Task: estimate the rVV10 result for a freestanding sheet of TiNiSnS3 (titanium nickel tin sulfide) [P21/m] (thickness of 2 layers).
Answer: cleaving energy 0.77 J m-2

Task: estimate the DFT-PBEsol result for the Au-Ag-In compound Au3AgIn5 [I-4m2].
Answer: density of states within about 0.2 eV of the Fermi energy 0.334 states/eV per atom, Hill-averaged shear modulus GH 15.06 GPa, Young's modulus (Voigt–Reuss–Hill average) 42.46 GPa, C11 108.0 GPa, C12 54.50 GPa and C13 69.63 GPa

Q: What does DFT-PBEsol give for the Pd_Ir defect in Mg-Y-Ir-Al compound Mg3Y3Ir2Al [P31m] (1/6 substitution)?
A: The substitution energy E_sub is -0.32 eV.

Task: estimate the MS-PBEl result for the (11-20) surface plane of La-Rh-Cu-Zn compound LaRhCuZn [R3m] (film thickness 6.4 Å).
Answer: work function 3.39 eV

Task: estimate the BEEF-vdW result for the Ga_Si defect in Al5Si (aluminum silicide) [P31m] (1/12 substitution).
Answer: density of states within about 0.4 eV of the Fermi energy 0.434 states/eV per atom

Task: estimate the hybrid DFT (HSE06) result for the Fe_Pt defect in Cs1 F6 H1 Pt1 [C2] (1/4 substitution) (remark: doubtful).
Answer: calculated maximum gap around the Fermi energy 1.517 eV

Task: estimate the hybrid DFT (HSE06) result for MnFe2Ga [Immm].
Answer: net magnetization 2.41 μB/atom

Q: What does DFT-PBEsol give for the Vac_Mn^{×} defect (3-fold site) in Mn3ZnC2 (manganese zinc carbide) [P63/mmc] (48-atom simulation cell)?
A: The average displacement of first-nearest-neighbor atoms away from the defect site is -0.010 Å and the maximum displacement of a host atom from its unrelaxed position is 0.103 Å.

Task: estimate the hybrid DFT (HSE06) result for CaY2Te3 (calcium yttrium telluride) [P-3m1].
Answer: calculated energy band gap 0.00 eV

Task: estimate the DFT-PBEsol result for the (110) surface plane of Gd-Ag-Zn compound Gd2AgZn [P4/mmm] (film thickness 7.6 Å).
Answer: density of states within about 0.2 eV of the Fermi energy 1.399 states/eV per atom, spin polarization near EF -21.88 % and largest single-site spin moment (m_max) 7.104 μB

Task: estimate the MACE-MPA-0 (machine-learned potential) result for Zr6AlGaN2 [Amm2].
Answer: formation energy -1.03 eV atom⁻¹

Task: estimate the HISS+SOC result for the (100) surface plane of CsLi2Sb (cesium lithium antimonide) [Pmmn] (film thickness 4.8 Å).
Answer: EA 1.54 eV

Q: What does DFT (r2SCAN) give for the (010) surface plane of Pd-Au-Sn compound Pd2Au3Sn2 [C2/m] (film thickness 8.7 Å) (remark: doubtful: it includes the strain energy of another functional's geometry)?
A: The surface energy γ is 0.98 J m-2.

Q: What does hybrid DFT (HSE06) give for the Y-Rh-Ga compound Y6Rh5Ga [Immm]?
A: The calculated energy band gap is 0.00 eV.

Q: What does PET-OMat-S (machine-learned potential) give for P1 Pd8 Si2 [C2/m]?
A: The volume per atom is 14.7 Å³ per atom.

Task: estimate the PET-OMat-S (machine-learned potential) result for the (100) surface plane of Au-Ga compound AuGa [Pnma] (film thickness 6.1 Å).
Answer: surface energy γ 0.62 J m-2

Q: What does AM05 give for the Ga_Hg defect in RbNaHg2Br6 (rubidium sodium mercury bromide) [R-3] (1/8 substitution)?
A: The calculated maximum gap around the Fermi energy is 1.784 eV and the calculated gap between the highest occupied and lowest unoccupied levels is 0.251 eV.

Task: estimate the DFT (LDA) result for the (101) surface of Tl2SeI4 [I4/mmm] (17.6 Å film).
Answer: ionisation energy 5.42 eV

Q: What does hybrid DFT (HSE06) give for the Vac_O^{×} defect (site 1 of 4) in CaPbTi2O6 (calcium lead titanium oxide) [Amm2] (30-atom simulation cell)?
A: The calculated maximum gap around the Fermi energy is 2.681 eV and the calculated gap between the highest occupied and lowest unoccupied levels is 0.943 eV.

Q: What does MACE-MPA-0 (machine-learned potential) give for the (11-20) surface plane of HfTiV2N4 (hafnium titanium vanadium nitride) [R3m] (film thickness 7.5 Å)?
A: The surface energy γ is 1.96 J m-2.

Task: estimate the hybrid DFT (HSE06) result for MgNb3O8 (magnesium niobium oxide) [Cm].
Answer: density of states within about 0.4 eV of the Fermi energy 0.103 states/eV per atom

Task: estimate the optB88-vdW result for the Ta-Nb compound Ta2Nb9 [C2/m].
Answer: calculated energy band gap 0.00 eV

Task: estimate the DFT-PBEsol result for a neutral Zn vacancy in CaAuZn2Ge [I4mm] (25-atom cell).
Answer: density of states within about 0.4 eV of the Fermi energy 0.392 states/eV per atom

Q: What does PBEsol+DMFT give for the (100) surface of ScRu2Ga2 [P4/mbm] (3.5 Å film)?
A: The max. long-lived d moment (PM state) is 0.093 μB, the max. instantaneous d moment is 1.443 μB and the quasi-particle mass in units of the bare band mass is 1.145.